According to r²SCAN, a Ga atom (bonded to 4 O; 4.00 Å from the defect) at an O vacancy (charge 0; the missing O was bonded to 2 Ga and 2 Zn; nearest metals Zn at 2.1 Å, Ga at 2.2 Å, Ga at 2.2 Å, Zn at 2.3 Å and Ga at 3.5 Å) in amorphous gallium zinc oxide with an atomic Ga:Zn ratio of 2:1 (remark: such values missed their lab check; a learned potential made the glass; the sign means little, as η is near 1) has a ⁷¹Ga quadrupole coupling C_Q (eQV_zz/h) of 18.1 MHz and a ηQ of 0.97.
At the RPBE on rescaled r2SCAN geometries level, diffusion of interstitial Cl in PtAl2 (platinum dialuminide) (Fm-3m) (at the energy minimum Cl displaces one Pt atom and sits on its lattice site) (remark: not checked against measurements; the lowest interstitial has a host atom off its site, which may take a high barrier to reach; in the undisturbed crystal it would dissolve less, bind to vacancies much more strongly and perhaps move faster; an unconverged hop may be higher; reaching this path from the most stable site may cost more) shows a 3D migration energy barrier Em without zero-point correction of 1.96 eV and a ZPE-corrected 3D migration barrier (ZPE from r2SCAN) of 1.96 eV.
According to r2SCAN+rVV10 with HSE06 band edges, a H-for-S substitution (HS) in stibnite antimony trisulfide (Pnma) (4c Wyckoff site, 3 Sb neighbors at an average of 2.75 Å, chemical potentials referenced to the elemental phases (Δμi = 0)) (remark: not checked against measurements) has a formation energy for EF in the middle of the band gap of 1.28 eV and a preferred defect charge q with the electron chemical potential at mid-gap of 1 e.
At the r2SCAN+rVV10 level, rock salt AlN with C on 4.17% of the anion sites and O on 4.17% of the anion sites (unstrained Al48C2N44O2 supercell) (remark: not checked against measurements) shows a unit-cell dimension a of 4.044 angstrom.
According to PBEsol ΔSCF on r2SCAN+rVV10 geometries, a C atom (in C5H7O2; bonded to 3 H and C; one of 2 alike) of the adsorbed product of the step Cu(acac)2 → Cu(acac)* + acac* on bare Ir(111) surface (areal coverage of 0.98 per square nanometer) (remark: not checked against measurements; the product may have lower forms) has a work-function-corrected C 1s binding energy shift vs. C with 4 bonded H neighbours in CH4 vapour (Φ of the adsorbate-free surface added) of -0.46 eV.
At the HSE06 on r2SCAN geometries level, an O atom (bonded to 2 In and 2 Zn; 2.90 Å from the defect) at an O vacancy with two H 4.1 and 4.2 Å away (charge 0; as two H on metals; the missing O was bonded to 4 In; the metals nearest to the vacant site are In at 2.3 Å, In at 2.6 Å, In at 2.6 Å, In at 2.8 Å and Zn at 3.0 Å) in amorphous indium zinc oxide with an atomic In:Zn ratio of 1:2 (remark: such values missed their lab check; a learned potential made the glass) shows a ¹⁷O NMR quadrupolar coupling parameter C_Q of -2.02 MHz.
According to HSE06 on r2SCAN geometries, an O atom (bonded to 1 In, 1 Ga and 2 Zn; 2.72 Å from the defect) at an O vacancy holding one H (charge -1; as H on metal; the missing O was bonded to 1 In and 3 Zn; nearest metals Zn at 1.7 Å, Zn at 1.9 Å, In at 2.0 Å, Zn at 2.1 Å and Zn at 3.3 Å) in amorphous oxide with a metal composition of In:Ga:Zn = 3:1:2 (remark: such values missed their lab check; a learned potential made the glass; it may ionize in a larger cell; metals trap two of the electrons, and in HSE06 such forms are almost never as stable as charge +1) has a ¹⁷O NMR quadrupolar coupling parameter C_Q of 2.46 MHz.
At the GGA-PBEsol level, the band of the antisymmetric P-H stretch of PH2 bonded to Ge (one mode per cell) at the reacting site after the step PH3(g) → PH2* + H* (at the two atoms of one dimer (bare Ge and bare Ge)) on bare Ge(001)-2×1 (2.6 nm² surface cell) (remark: the product may have lower forms) shows a harmonic normal-mode frequency of 2286 cm-1.
At the HSE06-D3(BJ)//r2SCAN+rVV10 level, the reaction O-H* + Sn(tBu)(NMe2)3 → O-Sn(tBu)(NMe2)2* + HNMe2 (first ligand exchange) on hydroxylated α-Al2O3 (0001) with a bridging OH density of 15.3 nm⁻² (cell area 1.37 nm²) shows a calculated thin-slab Eg including surface states prior to reaction of 5.60 eV, a highest occupied orbital energy E_HOMO of the unreacted slab (vacuum level at zero) of -6.36 eV, a slab ε_LUMO referenced to the vacuum level (before reaction) of -0.76 eV and a calculated gap between the highest occupied and lowest unoccupied levels of the thin slab at the transition state (surface states included) of 4.18 eV.
According to LDA on r2SCAN+rVV10 geometries, a slab model of the antipolar orthorhombic Pbca HfO2 (001) surface (free-standing, 6 cation layers) (10.0 × 5.2 × 5.0 Å indexing cell, bare, 1 Hf replaced by Ti per 52 Å² cell, dopants in the top cation layer) (remark: not checked against measurements) has a solution energy E_sol referenced to rutile-phase TiO2 and monoclinic HfO2 of -0.724 eV per Ti and a Δ(E_vac,near − E_vac,far) on doping (faces near to and far from the dopants) of -0.50 eV.
According to r2SCAN+rVV10, the band of the O-H stretch of OH bonded to Hf (the 2nd highest in wavenumber of 3 such; one mode per cell) at the reacting site before the step Hf-O-H* + InMe3 → Hf-O-InMe2* + CH4 (earlier: HfCl4 binds at O-H and loses Cl as HCl, then H2O replaces the grafted group's Cl with OH, releasing HCl (three times)) on α-cristobalite SiO2(101) surface with 4.9 single silanol groups per nm² (1.6 nm² surface cell) (remark: not checked against measurements) has an infrared intensity per cell for polarization perpendicular to the surface of 0.3 km/mol.
At the HSE06 ΔSCF on r2SCAN+rVV10 geometries level, a C atom (bonded to 3 H and N; C-N 1.45 Å; one of 4 alike) of intact adsorbed Hf(NMe2)4 on hydroxylated wurtzite ZnO(0001), with 5.6 bridging OH per nm² (coverage 0.92 per nm²) (remark: its lab check passed, but had no case like this; the slab has an unscreened polarization field; the slab's own field lowers the top's lines by roughly 0.2 eV against the substrate's; a bond of the surface opens) shows a C 1s core-level binding energy (CLBE, from the surface's pre-adsorption vacuum level, aligned to one measured peak) of 288.24 eV.
According to harmonic transition-state theory on optB88-vdW//rev-vdW-DF2, the reaction SiH2Cl2* → SiHCl2* + H* on Si-terminated PtSi(011) (axes b < a < c) precovered with 17.7 Pt per nm² (supercell area of 1.58 nm²) (remark: the same calculation in rev-vdW-DF2 missed its lab check on clean surfaces' barriers; an adsorbed state may be short-lived) has a log10 of the reverse rate constant in s⁻¹ at 300 °C, per site at unit coverages of 2.1.
At the r²SCAN level, the Ca-Si pair (CaAl–SiAl) in AlN (aluminum nitride) (most stable geometry for each charge state) (remark: not checked against measurements) shows a minimum principal component of the elastic dipole tensor for q = 0 (positive = expansive) of 8.0 eV, an intermediate eigenvalue of the elastic dipole tensor in charge state 0 (positive for lattice expansion) of 11.7 eV and a largest principal value of the elastic dipole tensor in charge state 0 (positive for lattice expansion) of 15.0 eV.
According to HSE06 on r2SCAN geometries, interstitial Mn in amorphous Si2N2O (averaged over cells with only the lowest-energy site of each counted) (remark: not checked against measurements; a learned potential made the glass; the guest binds to a flaw of the glass in some cells) has a (0/2+) charge transition level above the VBM of 2.04 eV.
According to DD-PBE0 on HSE06 geometries, the Sn-O pair (Sn_Hf–O_i) in monoclinic hafnium oxide (P21/c) (charge -1, spin 1/2, about C1 symmetry, nucleus: Hf with 8 O at 2.06 to 2.32 Å, 2.1 Å from the atom with the most spin) (remark: this charge is never the stable one; the isotropic part lacks core polarization) has an isotropic component of the ¹⁷⁷Hf hyperfine tensor of -25.8 MHz and a dipolar ¹⁷⁷Hf hyperfine coupling constant T (A∥ = a_iso + 2T) of -0.58 MHz.
At the r²SCAN level, a Zn atom (with a share of the trapped electrons; neighbours O at 1.90, 2.10 and 2.14 Å; nearest metal Zn at 2.44 Å; 2.01 Å from the defect) at an O vacancy (charge 0; the missing O was bonded to 1 In and 3 Zn; nearest metals Zn at 1.5 Å, Zn at 2.0 Å, Zn at 2.4 Å, In at 2.5 Å and Zn at 3.1 Å) in amorphous indium zinc oxide with an atomic In:Zn ratio of 1:5 (remark: not checked against measurements; a learned potential made the glass; with the core hole its sign may differ) shows an initial-state Zn 1s core-level shift (CLS) from the mean Zn binding energy in the defect-free film of 0.73 eV and an initial-state contribution to the Zn 1s binding energy shift, referenced to the same atom with no defect present of 0.58 eV.
According to r²SCAN, an O atom (bonded to 3 In; 3.48 Å from the defect) at interstitial H (charge +1; as a hydroxyl; nearest metals In at 2.5 Å, In at 2.6 Å, In at 2.7 Å, In at 2.8 Å and Zn at 2.9 Å) in amorphous indium zinc oxide with an atomic In:Zn ratio of 5:1 (remark: such values missed their lab check; a learned potential made the glass) has a ¹⁷O NMR quadrupolar coupling parameter C_Q of 5.26 MHz and a ηQ of 0.33.
According to PBEsol on rescaled r2SCAN geometries, a substrate-free layer, 1.16 nm thick, parallel to the (0001) plane of Ti (titanium) (P63/mmc) (5 atomic layers thick, [1-100] transport direction, T = 300 K) (remark: not checked against measurements; functionals differ widely on its moments) has a width-normalised ballistic conductance for a chemical potential shift of -0.2 eV of 14.7 G₀/nm, a width-normalised ballistic conductance for a chemical potential shift of -0.1 eV of 14.0 G₀/nm, a width-normalised ballistic conductance for a chemical potential shift of +0.1 eV of 15.6 G₀/nm and a width-normalised ballistic conductance for a chemical potential shift of +0.2 eV of 15.6 G₀/nm.
At the DD-RSH-CAM level, a N-for-O substitution (NO) in rhombohedral yttrium oxyfluoride (R-3m) (remark: an unsure finite-size correction; the carriers may be the host's own; a charge may not be stable; the host's gap may be too wide; this method missed its lab check) shows a (4+/5+) charge transition level above the VBM of 1.33 eV and a (4+/5+) charge transition level below the CBM of 7.20 eV.
At the GGA-PBEsol level, B solute at the CSL-matched Rh(111)‖Ti(0001) interface (areal solute density 1/1.00 nm⁻², commensurate 16:13 surface cells, θ = 13.9°, ε(Ti) = 1.6%, 1.6%) (remark: not checked against measurements; an idealized interface, with no sites tried inside the Ti; a lower structure may exist) shows a solute trapping energy at the most stable trap site relative to an interstitial site in bulk Rh, negative if trapped of -0.30 eV.
At the PBE0-D3(BJ)/SMD//B3LYP-D4 with 12 explicit outer waters level, the aqueous equilibrium [Hf(OH)2(H2O)6]²⁺ + C4H6O5 ⇌ [Hf(C4H4O5)(H2O)5]²⁺ + 3 H2O (ligand, in any protonation state: L-malate) (remark: not checked against measurements, and ωB97M-V/SMD's mean absolute error on binding constants is 2.5 log units) shows a log K at 25 °C of 7.7.
At the r²SCAN level, Be on In's site next to Mg on In's site in zinc-blende InP (F-43m) (charge 0, Cs symmetry, local vibrational mode: the 5th highest of 11 found about its light atoms, mostly of atoms other than the defect's Be and Mg) (remark: the defect has a further local mode, which wasn't calculated; further local modes may be missing) shows a mode frequency (harmonic) of 367 cm-1.
At the PBEsol on HSE06 geometries level, the B-P pair (BC–PC) in 4H-silicon carbide (4H polytype, charge +1, spin 1/2, on the quasi-cubic site of C and the quasi-cubic site of C, about C1 symmetry, nucleus: P with 4 Si at 2.15 to 2.17 Å, part of the defect, 3.02 Å from the atom with the most spin) shows a N↑ − N↓ in the atom's Voronoi cell of 0.077 electrons.
According to RPBE ΔSCF on r2SCAN+rVV10 geometries, a C atom (bonded to 3 H and C; one of 4 alike) of intact adsorbed SiH2(NEt2)2 on bare Mo(110) surface (areal coverage of 0.65 per square nanometer) (remark: not checked against measurements; at best metastable, as a reacted form is lower) has a core-level C 1s binding-energy shift (relative to C bonded to 3 H and C in gaseous SiH2(NEt2)2, after adding the adsorbate-free surface's work function) of -0.95 eV.
According to ωB97M-V/SMD//B3LYP-D4, the fifth intermediate in the aqueous cleavage of the Si-N bond of Si(NHSiH3)(NH2)2-NH2 (a cluster model of silicon nitride) by HF with HCl (3 further explicit waters, etchant at 1 mol/L, its parts already together, associative path; at this point: adduct) has a Wiberg bond index (WBI) for the Si-N bond to the departing group of 0.49, a q_IAO(central Si) of 1.76 e, an IAO charge on the leaving N of -0.78 e and a WBI of the newly formed Si–O bond of 0.75.
At the r2SCAN+rVV10 level, the etch step (*Si)SiCl3 → *SiCl + SiCl2(g) (SiCl2 leaving; once the site has reacted with 2 Cl2) on Cl-terminated Si0.5Ge0.5(100)-(2×1) with one Cl per dimer atom (at the Si (initially Cl 2.05/2.05/2.06 Å, Si 2.46 Å) where the 2.06 Å and 2.46 Å bonds break, 1.22 nm² cell area) (remark: this method missed its lab check on desorption; includes the strain of a crowded layer; may include the relief of strain in an etched pit; one random arrangement of the alloy) shows a reaction energy (products separated) of 1.07 eV and a desorption energy E_des of the volatile product of 0.36 eV.
According to harmonic transition-state theory on rev-vdW-DF2, the conversion of surface-bound Zn(C2H5)2 and WOF4 into surface-bound Zn(C2H5)2F and WOF3 on W(110) (remark: this method missed its lab check on barriers; only an estimate, as no saddle converged; further bonds break past the saddle) has a 200 °C forward rate constant per site at unit coverages, log10(k/s⁻¹) of -10.6, a 300 °C forward rate constant per site at unit coverages, log10(k/s⁻¹) of -6.5 and a 400 °C forward rate constant per site at unit coverages, log10(k/s⁻¹) of -3.5.
According to r²SCAN, an ordered alloy formed by replacing 1 out of every 16 Ru atoms with Os in Ru (ruthenium) (P63/mmc) (neutral Ru15Os supercell, space group P-6m2, uniaxial tension along [0001], all other stress components relaxed) (remark: not checked against measurements; earlier instabilities weren't tested; the pure host has one before its peak) has a theoretical tensile strength, taken at the first true-stress peak of 44.7 GPa and a critical engineering strain εc at peak tensile stress of 10.4 %.
At the DD-r2SCAN level, S on Si's site next to interstitial O in diamond cubic Si (Fd-3m) (net spin 0 μB at charge +2 and 1 μB at charge +1) shows a mass-weighted displacement ΔQ between charge states +2 and +1 of 2.48 amu^½ Å and a largest atom displacement on changing charge state, +2/+1 of 0.25 angstrom.
According to PBEsol on rescaled r2SCAN geometries, a substrate-free layer, 1.47 nm thick, parallel to the (100) plane of Cu3Al (Pmmn) ([010] transport at 300 K, 7 atomic layers, axes labelled so that a is shorter than b) (remark: not checked against measurements) has a width-normalised ballistic conductance for a chemical potential shift of -0.2 eV of 16.6 G₀/nm, a width-normalised ballistic conductance for a chemical potential shift of -0.1 eV of 16.4 G₀/nm, a width-normalised ballistic conductance for a chemical potential shift of +0.1 eV of 18.0 G₀/nm and a width-normalised ballistic conductance for a chemical potential shift of +0.2 eV of 18.2 G₀/nm.
At the optB88-vdW//rev-vdW-DF2 level, SiH2I2/CoSi(100) (Co/Si termination, acac precoverage 2.6 × 10¹⁴ cm⁻²) (1.56 nm² cell, acac: acetylacetonate) (remark: the same calculation in rev-vdW-DF2 missed its lab check on clean surfaces; it may split as it lands; an adsorbate has partly split; an adsorbed state may be short-lived; the clean surface's cell may differ in width) shows an adsorption energy relative to that on the clean surface (positive = destabilized) of 1.12 eV.